Calculated properties

Calculations on oxygen vacancy (V_O) close to the interface between amorphous Al2O3 and amorphous SiO2 (0.9 Å into the amorphous SiO2 from interface 1, total charge 0, reaction: Si-Si + a free H atom → Si• + H-Si, or a bridge of H) with r2SCAN+rVV10 (remark: one path at one site in one model; not checked against measurements) yield a saddle-point energy relative to the neutral site and a free H atom of -0.14 eV and a final-state energy referenced to the neutral site and a free hydrogen atom of -0.52 eV.
With HSE06, we obtain for a regular Si-O bond near the interface of SiO2 on GaN(1-100) (1.3 Å into the amorphous SiO2 from interface 1, total charge 0, reaction: among the atoms of Si-O + a free H atom, a step that forms O-H) (remark: one path at one site in one model; a more direct path may be much lower; not checked against measurements) a saddle-point energy relative to the neutral site and a free H atom of 1.24 eV.